Simulation summary

- amorphous InGaZnO_x (In/Ga/Zn molar ratio 2/1/2), O atom (bonded to 1 In, 1 Ga and 1 Zn; to 2 In, 1 Ga and 1 Zn without the defect; 3.30 Å from the defect) at interstitial H (charge -1; as a hydroxyl; nearest metals Zn at 2.3 Å, Zn at 2.4 Å, In at 2.4 Å, Zn at 2.5 Å and Ga at 3.3 Å): r2SCAN (remark: not checked against measurements; a learned potential made the glass; it may ionize in a larger cell; metals trap two of the electrons, and in HSE06 such forms are almost never as stable as charge +1; without the cell's charged background, about 0.2 eV higher per unit of positive charge; with the core hole its sign may differ) O 1s binding energy shift in the initial-state approximation, relative to the O mean in the pristine film 0.15 eV, change in the atom's initial-state O 1s binding energy on introducing the defect 0.31 eV
- pristine Rh(111), O atom (bonded to H and C, and to Rh of the surface) of intact adsorbed tBuOH, at a coverage of 1.01/nm²: r2SCAN+rVV10 length of the O–H bond 0.97 angstrom, length of the O–C bond 1.47 angstrom, d(O–Rh_surf) 2.21 angstrom, Δz above the uppermost heavy atom of the adsorbate-free surface 2.3 angstrom
- bare Al(111), ordered monolayer of the thiol C10H5F17S (R-SH → RS* + ½ H2, R = 1H,1H,2H,2H-perfluorodecyl), 3.63 molecules per nm², 1 per cell: BEEF-vdW on rev-vdW-DF2 geometries (remark: this kind of calculation missed its lab check; such changes were mostly too negative; a thicker slab binds a little more weakly) change in work function after coating (Δφ) 0.57 eV
- CH3NH_ads → CH3N_ads + H_ads on aluminum-terminated Ni2Al3(10-11): r2SCAN+rVV10//rev-vdW-DF2 (remark: the same calculation in rev-vdW-DF2 missed its lab check) reaction barrier measured from the adsorbed reactant 1.60 eV